Computed values

compound; system; method; remark; surface excess energy per unit area relative to the parent crystal, averaged over both sides [J m⁻²]; energy with respect to the bulk monoclinic (P21/c) phase [meV per cation]; E_vac at the face with positive polarisation charge referenced to E_vac at the face with negative polarisation charge [eV]
unsupported (001) nanosheet comprising 2 cationic layers of orthorhombic Pca21-Hf0.5Zr0.5O2; polar axis c, Hf and Zr in alternate planes, 1×2 cell, with 1 × (O²⁻ added on the positive face and O²⁻ taken off on the negative face) per 53 Å² cell, faces named by its polarization as cut; PBEsol on r2SCAN+rVV10 geometries; "not checked against measurements; the film left that phase as it relaxed, and what it became depends on the search"; 1.134; 991.3; 0.00